| Formula | Case | Method | Remark | Result |
|---|---|---|---|---|
| gaseous NbF4(NCO) | name: tetrafluoro(isocyanato)niobium | r²SCAN-D4//ωB97X-D3(BJ) | not checked against measurements | vertical ionization energy 11.95 eV; adiabatic ionization energy 10.68 eV; electron affinity (vertical) 1.33 eV; EA_adiab 2.04 eV; negative-ion vertical detachment energy 2.53 eV |
| gaseous Ir(OH)3 | name: trihydroxoiridium | r²SCAN-D4//ωB97X-D3(BJ) | not checked against measurements | vertical ionization energy 8.67 eV; adiabatic ionization energy 8.42 eV; electron affinity (vertical) 0.39 eV; EA_adiab 1.10 eV; negative-ion vertical detachment energy 2.00 eV |
| gaseous CoCl2Br | name: bromodichlorocobalt | PBE0-D3(BJ)//ωB97X-D3(BJ) | not checked against measurements | vertical ionization energy 10.71 eV; adiabatic ionization energy (AIE) including structural rearrangement of the cation 10.32 eV; EA_adiab 4.29 eV |
| gaseous Co(MeCp) | name: (methylcyclopentadienyl)cobalt | PBE0-D3(BJ)//ωB97X-D3(BJ) | - | vertical ionization energy 6.45 eV; adiabatic ionization energy 6.43 eV |
| gaseous Nb(OEt)5 | name: pentaethoxoniobium | r²SCAN-D4//ωB97X-D3(BJ) | not checked against measurements | vertical ionization energy 8.48 eV; adiabatic ionization energy 7.78 eV; EA_adiab 0.40 eV; negative-ion vertical detachment energy 0.97 eV |
| gaseous CH3CF2 | name: 1,1-difluoroethyl radical | r²SCAN-D4//ωB97X-D3(BJ) | not checked against measurements | vertical ionization energy 9.18 eV; negative-ion vertical detachment energy 1.38 eV |
| gaseous BMe(PH3) | name: methyl(phosphine)boron | PBE0-D3(BJ)//ωB97X-D3(BJ) | not checked against measurements; a ground state's spin is unsure | vertical ionization energy 6.78 eV; EA_adiab 0.19 eV |
| gaseous IrOI2 | name: diiodooxoiridium | ωB97M-V//ωB97X-D3(BJ) | not checked against measurements | vertical ionization energy 9.12 eV; EA_adiab 3.03 eV |
| gaseous GeH2(thf) | name: dihydrido(tetrahydrofuran)germanium | ωB97M-V//ωB97X-D3(BJ) | not checked against measurements | vertical ionization energy 7.88 eV; adiabatic ionization energy 7.07 eV; AEA (anion consists of loosely bound fragments) 0.57 eV; VDE (anion optimizes to a loose complex of fragments) 1.28 eV |
| gaseous Ir(NO) | name: nitrosyliridium | r²SCAN-D4//ωB97X-D3(BJ) | not checked against measurements; the double hybrid and the other functionals disagree; includes a large, rough spin-orbit shift | vertical ionization energy 8.31 eV; adiabatic ionization energy 8.24 eV |
| gaseous ZrCl4(NCMe) | name: (acetonitrile)tetrachlorozirconium | PBE0-D3(BJ)//ωB97X-D3(BJ) | not checked against measurements | vertical ionization energy 10.33 eV; adiabatic ionization energy 9.44 eV; electron affinity (vertical) 0.77 eV; AEA (anion consists of loosely bound fragments) 1.31 eV; VDE (anion optimizes to a loose complex of fragments) 2.59 eV |
| gaseous CCl | name: chloromethylidyne radical | CCSD(T)//ωB97X-D3(BJ) | not checked against measurements | vertical ionization energy 8.95 eV; electron affinity (vertical) 0.83 eV; negative-ion vertical detachment energy 1.52 eV |
| gaseous WClBr4 | name: tetrabromochlorotungsten | B2GP-PLYP-D3(BJ)//ωB97X-D3(BJ) | not checked against measurements | vertical ionization energy 8.09 eV; adiabatic ionization energy 8.03 eV; electron affinity (vertical) 3.05 eV; EA_adiab 3.30 eV; negative-ion vertical detachment energy 3.38 eV |
| gaseous MoClI | name: chloroiodomolybdenum | B2GP-PLYP-D3(BJ)//ωB97X-D3(BJ) | not checked against measurements | vertical ionization energy 8.35 eV; adiabatic ionization energy 8.23 eV; EA_adiab 2.59 eV |
| gaseous Mo(CO)5(PF3) | name: pentacarbonyl(trifluorophosphine)molybdenum | PBE0-D3(BJ)//ωB97X-D3(BJ) | not checked against measurements | vertical ionization energy 8.79 eV; adiabatic ionization energy 8.44 eV; electron affinity (vertical) 0.39 eV; EA_adiab 0.78 eV; negative-ion vertical detachment energy 1.97 eV |
| gaseous Et2S | name: diethyl sulfide | r²SCAN-D4//ωB97X-D3(BJ) | this method's mean absolute error is over its lab check's limit | vertical ionization energy 8.24 eV |
| gaseous H2NCH2CH2NH2 | name: ethylenediamine | B2GP-PLYP-D3(BJ)//ωB97X-D3(BJ) | - | vertical ionization energy 9.22 eV; adiabatic ionization energy 7.98 eV |
| gaseous HfCp(OH)2 | name: (cyclopentadienyl)dihydroxohafnium | B2GP-PLYP-D3(BJ)//ωB97X-D3(BJ) | not checked against measurements | vertical ionization energy 5.90 eV; adiabatic ionization energy 5.84 eV; EA_adiab 0.17 eV; negative-ion vertical detachment energy 0.69 eV |
| gaseous HfF3Cl | name: chlorotrifluorohafnium | PBE0-D3(BJ)//ωB97X-D3(BJ) | not checked against measurements | vertical ionization energy 12.55 eV; adiabatic ionization energy 12.02 eV; EA_adiab 0.63 eV; negative-ion vertical detachment energy 2.30 eV |
| gaseous SiH(NSi2H6) | name: (disilylamido)hydridosilicon | B2GP-PLYP-D3(BJ)//ωB97X-D3(BJ) | not checked against measurements | vertical ionization energy 8.63 eV; adiabatic ionization energy 7.99 eV; electron affinity (vertical) 0.43 eV; EA_adiab 0.74 eV; negative-ion vertical detachment energy 1.01 eV |
| gaseous Hf(NMe2)3(OiPr) | name: tris(dimethylamido)(isopropoxo)hafnium | ωB97M-V//ωB97X-D3(BJ) | not checked against measurements | vertical ionization energy 7.69 eV; adiabatic ionization energy 6.98 eV |
| gaseous ZrHCl | name: chlorohydridozirconium | r²SCAN-D4//ωB97X-D3(BJ) | not checked against measurements | vertical ionization energy 7.36 eV; adiabatic ionization energy 7.10 eV; electron affinity (vertical) 0.87 eV; EA_adiab 0.95 eV; negative-ion vertical detachment energy 1.13 eV |
| gaseous TiCl2(OH) | name: dichloro(hydroxo)titanium | ωB97M-V//ωB97X-D3(BJ) | not checked against measurements | vertical ionization energy 8.97 eV; adiabatic ionization energy 8.68 eV; electron affinity (vertical) 0.98 eV |
| gaseous SnH3(OiPr) | name: trihydrido(isopropoxo)tin | B2GP-PLYP-D3(BJ)//ωB97X-D3(BJ) | not checked against measurements | vertical ionization energy 9.62 eV; adiabatic ionization energy 8.98 eV; EA_adiab -0.04 eV; negative-ion vertical detachment energy 1.59 eV |
| gaseous Ga(NH2) | name: amidogallium | r²SCAN-D4//ωB97X-D3(BJ) | this method's mean absolute error is over its lab check's limit | vertical ionization energy 9.05 eV |
| gaseous RhCl(CO) | name: carbonylchlororhodium | CCSD(T)//ωB97X-D3(BJ) | not checked against measurements; a ground state's spin is unsure | vertical ionization energy 9.72 eV; adiabatic ionization energy 9.16 eV; electron affinity (vertical) 2.72 eV; EA_adiab 2.93 eV |
| gaseous Zr(NMe2)4 | name: tetrakis(dimethylamido)zirconium (TDMAZ) | r²SCAN-D4//ωB97X-D3(BJ) | not checked against measurements | vertical ionization energy 6.68 eV; adiabatic ionization energy 6.46 eV |
| gaseous TaCl4(dmp) | name: tetrachloro(3-dimethylaminopropyl)tantalum | r²SCAN-D4//ωB97X-D3(BJ) | not checked against measurements | vertical ionization energy 8.95 eV; electron affinity (vertical) 1.44 eV; EA_adiab 1.73 eV; negative-ion vertical detachment energy 1.95 eV |
| gaseous CoH(CO)2 | name: dicarbonylhydridocobalt | r²SCAN-D4//ωB97X-D3(BJ) | not checked against measurements | vertical ionization energy 8.76 eV; adiabatic ionization energy 7.79 eV; electron affinity (vertical) 1.21 eV |
| gaseous AsFCl | name: chlorofluoroarsenic | r²SCAN-D4//ωB97X-D3(BJ) | not checked against measurements | vertical ionization energy 8.98 eV; adiabatic ionization energy 8.87 eV; electron affinity (vertical) 1.10 eV; EA_adiab 1.33 eV; negative-ion vertical detachment energy 1.48 eV |
| gaseous ZrH3(SH) | name: trihydrido(sulfanyl)zirconium | ωB97M-V//ωB97X-D3(BJ) | not checked against measurements | vertical ionization energy 10.41 eV; adiabatic ionization energy (AIE) including structural rearrangement of the cation 8.09 eV; electron affinity (vertical) 0.80 eV; EA_adiab 1.22 eV; negative-ion vertical detachment energy 1.43 eV |
| gaseous CuHF | name: fluorohydridocopper | r²SCAN-D4//ωB97X-D3(BJ) | not checked against measurements | vertical ionization energy 11.73 eV; adiabatic ionization energy (AIE) including structural rearrangement of the cation 7.77 eV; electron affinity (vertical) 2.97 eV; EA_adiab 2.99 eV; negative-ion vertical detachment energy 3.10 eV |